| Compound | System | Theory | Remark | Shortest adsorbate–surface Ru–Cu distance [Å] |
|---|---|---|---|---|
| tricarbonyl(1,3-cyclohexadiene)ruthenium adsorbed on bare Cu(111) | coverage 1.14 per nm², intact | rev-vdW-DF2 | partly dissociated, with a bond stretched by over 18%; at best metastable, as a reacted form is lower in r2SCAN+rVV10 | 2.58 |